Relaxed structures from a DFT study of Zn on Sn's site in SnO2 (P42/mnm)

They can include metastable forms, forms that only their symmetry keeps from distorting, and reference structures, such as a clean host or a free molecule. Many lattices were held, and may come from another functional. Learned potentials proposed many of the starting structures, and made any amorphous part.

A supercell with the defect (80 O, 39 Sn and 1 Zn atoms, charge +2, net moment 4 μB), relaxed in HSE06:
120
Lattice="9.5191 -4.7596 -6.4013 -4.7596 -9.5191 6.4013 -9.5191 4.7596 -6.4013" pbc="T T T"
O 0.943 -0.935 -11.185
O 1.471 -3.28 -9.62
O -1.442 -1.49 -9.627
O -3.328 1.464 -9.592
O -3.857 -5.727 -7.983
O -0.906 -3.852 -8.006
O 3.833 -3.837 -8.015
Sn -2.354 -2.402 -7.991
Sn 2.379 -2.351 -8.007
O -3.801 -0.949 -8.019
O 0.904 -0.898 -8.025
O -5.646 0.866 -7.987
O -3.28 -8.107 -6.399
O -1.458 -6.204 -6.401
O 3.305 -6.21 -6.401
Sn -4.779 -4.756 -6.401
Sn 0.037 -4.749 -6.401
Sn 4.735 -4.737 -6.401
O -3.292 -3.325 -6.401
O 1.463 -3.274 -6.401
O 6.212 -3.31 -6.401
O -6.192 -1.487 -6.401
O -1.442 -1.475 -6.401
Sn -4.706 -0.068 -6.401
Sn 0.001 -0.009 -6.401
O -8.065 1.488 -6.401
O -3.333 1.461 -6.401
O -0.966 -8.584 -4.818
O 3.854 -8.586 -4.802
Sn -7.162 -7.133 -4.795
Sn 2.39 -7.135 -4.801
O -3.857 -5.728 -4.819
O 0.927 -5.678 -4.794
O 5.715 -5.689 -4.828
O -5.69 -3.857 -4.797
O -0.906 -3.852 -4.796
O 3.833 -3.836 -4.787
Sn -7.133 -2.385 -4.799
Sn -2.355 -2.402 -4.811
Sn 2.38 -2.351 -4.795
O -8.572 -0.898 -4.804
O -3.801 -0.948 -4.783
O 0.904 -0.899 -4.777
O -5.646 0.866 -4.815
Sn -7.045 2.303 -4.807
O -5.718 -8.572 -4.744
Sn 7.067 -7.218 -4.745
Sn -2.314 -7.051 -4.741
O -10.959 -1.417 -3.252
O -1.462 -10.966 -3.223
Sn 4.726 -9.55 -3.199
Sn -0.006 -9.503 -3.197
Sn -4.837 -9.445 -3.169
O -3.286 -8.064 -3.222
O 6.21 -8.115 -3.158
O 1.448 -8.048 -3.206
O -6.253 -6.211 -3.183
O 3.32 -6.227 -3.201
Sn -4.793 -4.791 -3.202
Sn 4.782 -4.781 -3.211
Sn -9.525 -4.743 -3.203
Sn 0.033 -4.737 -3.19
O -3.309 -3.355 -3.243
O -8.071 -3.288 -3.195
O 1.472 -3.28 -3.183
O -6.199 -1.468 -3.2
O -1.442 -1.49 -3.176
Sn -9.486 0.023 -3.21
Sn -4.738 -0.021 -3.189
O -3.328 1.464 -3.211
O -1.44 -6.177 -3.148
Sn -2.452 -2.458 -1.656
Sn -11.834 -2.292 -1.66
Sn 2.357 -11.893 -1.606
O 0.907 -10.434 -1.601
O -5.714 -8.578 -1.563
O -0.93 -8.591 -1.603
O 3.83 -8.616 -1.604
Sn -7.18 -7.13 -1.592
Sn -2.39 -7.148 -1.586
Sn 2.386 -7.144 -1.601
O -8.631 -5.665 -1.598
O -3.848 -5.691 -1.601
O 0.947 -5.657 -1.596
O -10.486 -3.825 -1.583
O -5.665 -3.827 -1.599
O -0.897 -3.789 -1.576
Sn 2.474 -2.456 -1.594
Sn -7.129 -2.375 -1.6
O -8.592 -0.919 -1.607
O -3.804 -0.93 -1.573
O 0.943 -0.935 -1.617
Zn 4.514 -14.029 -0.001
O -1.468 -10.958 0
O 3.296 -10.988 0
Sn 0 -9.508 0
O -3.311 -8.065 0
O 1.451 -8.047 0
O -10.998 -6.192 0
O -6.263 -6.198 0
O -1.463 -6.211 0
Sn -4.784 -4.781 0
Sn 0.008 -4.776 0
Sn -9.512 -4.736 0
O -8.063 -3.287 0
O -3.292 -3.321 0
O -1.405 -1.483 0
O 0.907 -10.434 1.602
O -5.714 -8.579 1.563
O -0.93 -8.591 1.603
Sn -7.18 -7.13 1.592
Sn -2.39 -7.148 1.587
O -8.631 -5.666 1.599
O -3.848 -5.691 1.602
O -0.897 -3.789 1.577
O -1.462 -10.965 3.224
Sn -4.837 -9.446 3.169
O -3.287 -8.065 3.223
O -6.253 -6.21 3.184
O -5.718 -8.572 4.743
